First-principles data

With PET-OMat-S (machine-learned potential), we obtain for Nb4WSi3 (#140) a stiffness matrix element C44 of 72.93 GPa, a Voigt-Reuss-Hill Poisson ratio ν_VRH of 0.281, a longitudinal acoustic velocity (polycrystalline average) of 6.301 km/s, a polycrystalline shear wave velocity of 3.479 km/s and a Debye temperature from elastic constants of 459.0 K.
With PET-OMat-S (machine-learned potential), we obtain for LaAgMoWO8 (#82) a stiffness matrix element C44 of 13.43 GPa, a highest phonon frequency at q = 0 for the cell used in the calculation of 859.7 1/cm, a ΔE_mix vs. I-4 LaAgMo2O8 and I-4 LaAgW2O8 of -1.482 meV/atom, a Voigt-Reuss-Hill Poisson ratio ν_VRH of 0.371, a longitudinal acoustic velocity (polycrystalline average) of 3.917 km/s and a polycrystalline shear wave velocity of 1.775 km/s.